First-principles data

r2SCAN predicts that an O atom (neighbours Ga at 1.81 Å (which has 4 O), In at 2.07 Å (5 O), In at 2.14 Å (4 O); 4.47 Å from the defect) at an O vacancy holding one H (charge 0; as H on metal; the missing O was bonded to 2 In and 1 Zn; nearest metals In at 2.0 Å, Zn at 2.1 Å, In at 2.6 Å, Ga at 3.2 Å and Ga at 3.3 Å) in amorphous InGaZnO4 (cooled at 270 K/ps) (remark: not checked against measurements; a learned potential made the glass; it may ionize in a larger cell; this form is never the stable one in HSE06) has an isotropic ¹⁷O hyperfine coupling of -64.9 MHz, a principal ¹⁷O hyperfine value (smallest in size) of -58.0 MHz, a principal ¹⁷O hyperfine value (middle in size) of -58.4 MHz and a principal ¹⁷O hyperfine value (largest in size) of -78.1 MHz. HSE06 on r2SCAN geometries gives an O atom (neighbours Ga at 1.90 Å (which has 3 O), Ga at 2.02 Å (5 O), Ga at 2.04 Å (4 O), Zn at 2.06 Å (4 O); 3.06 Å from the defect) at an O vacancy holding one H (charge 0; as H on metal; the missing O was bonded to 1 Ga and 3 Zn; nearest metals Zn at 1.8 Å, Zn at 2.0 Å, Ga at 2.2 Å, Zn at 2.5 Å and Zn at 3.2 Å) in amorphous In-Ga-Zn-O (In:Ga:Zn = 1:3:6) (remark: not checked against measurements; a learned potential made the glass; this form is never the stable one in HSE06) an isotropic ¹⁷O hyperfine coupling of -71.0 MHz, a principal ¹⁷O hyperfine value (smallest in size) of -61.3 MHz, a principal ¹⁷O hyperfine value (middle in size) of -61.6 MHz and a principal ¹⁷O hyperfine value (largest in size) of -90.2 MHz. LAK on r2SCAN geometries predicts that an O atom (neighbours Ga at 1.80 Å (which has 3 O), Ga at 1.84 Å (4 O), Zn at 2.00 Å (4 O); 2.81 Å from the defect) at an O vacancy (charge +1; the missing O was bonded to 2 Ga and 1 Zn; nearest metals Ga at 1.7 Å, Ga at 1.7 Å, Zn at 2.1 Å, Zn at 3.6 Å and Zn at 3.8 Å) in amorphous Ga-Zn oxide (Ga:Zn = 2:1) (remark: not checked against measurements; a learned potential made the glass; this form is never the stable one in HSE06) has an isotropic ¹⁷O hyperfine coupling of -37.3 MHz, a principal ¹⁷O hyperfine value (smallest in size) of -27.3 MHz, a principal ¹⁷O hyperfine value (middle in size) of -27.8 MHz and a principal ¹⁷O hyperfine value (largest in size) of -56.7 MHz. LAK on r2SCAN geometries gives an O atom (neighbours Ga at 1.92 Å (which has 4 O), Zn at 2.13 Å (4 O), Zn at 2.13 Å (4 O), In at 2.28 Å (4 O); 4.52 Å from the defect) at an O vacancy (charge +1; the missing O was bonded to 2 In, 1 Ga and 1 Zn; nearest metals Ga at 2.2 Å, Zn at 2.2 Å, In at 2.4 Å, In at 2.7 Å and In at 3.2 Å) in amorphous In-Ga-Zn-O (In:Ga:Zn = 2:1:1) (remark: not checked against measurements; a learned potential made the glass; this form is never the stable one in HSE06) an isotropic ¹⁷O hyperfine coupling of -62.5 MHz, a principal ¹⁷O hyperfine value (smallest in size) of -54.2 MHz, a principal ¹⁷O hyperfine value (middle in size) of -54.5 MHz and a principal ¹⁷O hyperfine value (largest in size) of -78.9 MHz. LAK on r2SCAN geometries predicts that an O atom (neighbours Ga at 1.88 Å (which has 4 O), Ga at 1.91 Å (3 O), Ga at 1.95 Å (4 O); 2.7 Å from the defect) at an O vacancy holding one H (charge 0; as H on metal; the missing O was bonded to 3 Ga; nearest metals Ga at 1.9 Å, Ga at 2.1 Å, Ga at 2.1 Å, Ga at 3.1 Å and Ga at 3.6 Å) in amorphous Ga2O3 (remark: not checked against measurements; a learned potential made the glass; this form is never the stable one in HSE06) has an isotropic ¹⁷O hyperfine coupling of -127 MHz, a principal ¹⁷O hyperfine value (smallest in size) of -119 MHz, a principal ¹⁷O hyperfine value (middle in size) of -119 MHz and a principal ¹⁷O hyperfine value (largest in size) of -143 MHz. LAK on r2SCAN geometries predicts that an O atom (neighbours Ga at 1.95 Å (which has 3 O), Zn at 1.97 Å (4 O), Zn at 1.99 Å (4 O), Zn at 2.03 Å (3 O); 2.3 Å from the defect) at an O vacancy with one H 2.1 Å away (charge 0; as H on metal; the missing O was bonded to 1 Ga and 3 Zn; the metals nearest to the vacant site are Ga at 1.7 Å, Zn at 2.1 Å, Zn at 2.4 Å, Zn at 2.4 Å and Zn at 3.3 Å) in amorphous Ga-Zn mixed oxide with a molar Ga-to-Zn ratio of 1:2 (remark: not checked against measurements; a learned potential made the glass; it may ionize in a larger cell; this form is never the stable one in HSE06) has an isotropic ¹⁷O hyperfine coupling of -99.0 MHz, a principal ¹⁷O hyperfine value (smallest in size) of -90.0 MHz, a principal ¹⁷O hyperfine value (middle in size) of -90.0 MHz and a principal ¹⁷O hyperfine value (largest in size) of -117 MHz.